P diffusion in bulk bcc Mo
functional: PBEsol
remark: the same calculation in r2SCAN missed its lab check
Qd, including any defect formation: 3.90 eV